RPA on RPBE's orbitals, for r2SCAN+rVV10's lowest face predicts that Sc3PbC in Pm-3m has a surface energy γ (RPA) of 1.43 J m-2. DFT (r2SCAN) gives YZrNi2 in Pmma a bulk elastic modulus of 106 GPa. an optimally tuned hybrid with spin-orbit coupling predicts that Cu2ZnSiTe4 in I-4 has a theoretical VBM–CBM gap of 1.22 eV. Experimentally, Cu2ZnSiTe4 (tetragonal, I-42m) has a band gap of 1.47 eV. r2SCAN+D4 predicts that rhombohedral Ir2Ac4Cl in R-3m, No. 166 has a volume per atom of 34.0 Å^3/atom. DFT (r2SCAN) gives tetragonal CdHf in P4/nmm, No. 129 a bulk elastic modulus of 88 GPa. hybrid DFT (HSE06) predicts that rhombohedral URbCl6 in R-3, No. 148 has a theoretical minimum direct band gap of 3.73 eV and a theoretical E_gap with SO coupling of 3.49 eV. DFT (r2SCAN) gives a tetragonal VHfGe(112) slab in I4/mmm, No. 139 a specific surface energy of 2.07 J m-2. hybrid DFT (HSE06) gives orthorhombic HfGeTe4 in Cmc21, No. 36 a theoretical minimum direct band gap of 0.87 eV. DFT (r2SCAN) gives a tetragonal RuTa2(001) slab in I4/mmm, No. 139 a work function φ of 3.60 eV. r2SCAN+U predicts that the V_O^0 defect in monoclinic NiSiO3 in C2/c, No. 15 has a change in total cell magnetization due to one vacancy of 0.00 Bohr magnetons. r2SCAN+rVV10 predicts that rhombohedral MgCaS2 in R-3m, No. 166 has a hydrogenic donor binding energy of 59.2 meV, a hydrogenic donor radius of 9.7 angstrom and a static dielectric constant for point-charge screening of 12.3. DFT (r2SCAN) gives an orthorhombic GaTi3N(001) slab in Cmcm, No. 63 a specific surface energy of 2.25 J m-2. the study of adsorption in HSE06 (starting from r2SCAN's structures) gives an orthorhombic Ta3NaO8(011) slab in Ibam, No. 72 a HSE06 adsorption energy of OH of 1.68 eV. DFT (r2SCAN) gives Er4Ni3Ge in Pmm2 a shear elastic modulus of 27 GPa and a Young's modulus (Y) of 74 GPa. DFT (r2SCAN) predicts that L21 InAu2Pr (remark: 4f moments left out) has a total magnetic moment per atom of 0.00 μB per atom. r2SCAN, against HSE06's band edges gives the Ag_i defect in delafossite AlCuO2 in R-3m, No. 166 a donor ionisation energy (EC − ED) of 0.29 eV and a deepest defect transition level, from the nearer of the VBM and CBM of 0.29 eV. r2SCAN+rVV10 gives monoclinic Gd6Cs2N2Te7 in C2/m, No. 12 a shear elastic modulus of 17 GPa and a Young's modulus (Y) of 43 GPa. DFT (r2SCAN) gives the (0001) surface of LaAl2Si2 in P-3m1 a specific surface energy of 0.90 J m-2. HSE06+D3 gives rhombohedral Bi2SiS4 in R-3m, No. 166 a total magnetic moment per atom of 0.00 μB per atom. DFT (r2SCAN) gives a cubic CuRu4Ta3(321) slab in Im-3m, No. 229 a specific surface energy of 2.86 J m-2. DFT (r2SCAN) gives the (112) surface of TaFePt2 in I4/mmm a work function φ of 5.01 eV. r2SCAN+U predicts that orthorhombic Nb2Ni4O9 in Pbcn, No. 60 has a crystal density of 5.90 g/cc and a ΔE vs. competing phases of 12 meV per atom. DFT (r2SCAN) predicts that orthorhombic GaCo3Tc2 in Cmmm, No. 65 has a volume per atom of 12.7 Å^3/atom. r2SCAN+rVV10 predicts that monoclinic Cu4Y4K2Se9 in C2/m, No. 12 has a formation energy per atom of -1.51 eV/atom.